compound & symmetry & theory & formation energy per atom [eV/atom] \\
\hline
LaOsGe$_{3}$ & I4mm & r2SCAN & -0.56 \\